{"compound": "cleavage of hydrogen from surface-bound CH₃CCHCCH, with CH₂CCHCCH and H both staying adsorbed, on NiAl(100) terminated by aluminum", "method": "harmonic transition-state theory on RPBE//rev-vdW-DF2", "log10(kf/s⁻¹) at 200 °C": 3.4, "log10(kf/s⁻¹) at 300 °C": 5.0, "log10(kf/s⁻¹) at 400 °C": 6.2, "base-10 logarithm of the per-site reverse rate constant in s⁻¹ at 300 °C and unit coverages": 5.2}
{"compound": "the reaction Rh(cod)(Cp)* → Rh(Cp)* + cod* on Rh(211) precovered with 1.1 (Cp) per nm²", "system": "1.78 nm² cell, cod: 1,5-cyclooctadiene", "method": "harmonic transition-state theory on RPBE//rev-vdW-DF2", "remark": "an adsorbate's ring lies on the surface, and has nearly left its metal; DFT didn't follow the whole path; may be too fast, as any rise to the separated fragments isn't counted; the reactant is unbound in this method, so this means little", "log10(kf/s⁻¹) at 200 °C": 12.8, "log10(kf/s⁻¹) at 300 °C": 13.0, "log10(kf/s⁻¹) at 400 °C": 13.1}
{"compound": "AlCl₃* → AlCl₂* + Cl* elementary reaction on Al-terminated RuAl ((100) facet) with an Cl precoverage of 5.6 per nm²", "system": "1.07 nm² cell", "method": "harmonic transition-state theory on rev-vdW-DF2", "remark": "this method missed its lab check on clean surfaces' barriers; the saddle has no imaginary mode on a rigid slab; the search may have missed a lower arrangement of the layer; may be too fast, as any rise to the separated fragments isn't counted", "log10(kf/s⁻¹) at 200 °C": 7.0, "log10(kf/s⁻¹) at 300 °C": 8.1, "log10(kf/s⁻¹) at 400 °C": 8.8}
{"compound": "the reaction CuI* → Cu* + I* on Al-terminated θ-CuAl2(001) precovered with 3.4 CH3CH(CH2)CH3 per nm²", "system": "1.46 nm² cell", "method": "harmonic transition-state theory on rev-vdW-DF2", "remark": "this method missed its lab check on clean surfaces' barriers; the surface itself rearranges; DFT didn't follow the whole path", "log10(kf/s⁻¹) at 200 °C": 9.8, "log10(kf/s⁻¹) at 300 °C": 10.2, "log10(kf/s⁻¹) at 400 °C": 10.5, "base-10 logarithm of the per-site reverse rate constant in s⁻¹ at 300 °C and unit coverages": 7.0, "log10(reaction probability per collision from the gas) at 300 °C, site blocking by the layer ignored": 0.0}